CHNH* fragmentation step giving CH* + NH* on an Ru(10-11) slab
functional: optB88-vdW//rev-vdW-DF2
remark: not checked against measurements
reaction energy with each species adsorbed separately: -1.05 eV

the gas-phase dissociation iBu → C3H6 + CH3, parent molecule: isobutyl radical
functional: ωB97M-V//ωB97X-D3(BJ)
remark: not checked against measurements
BDE at 0 K: 0.92 eV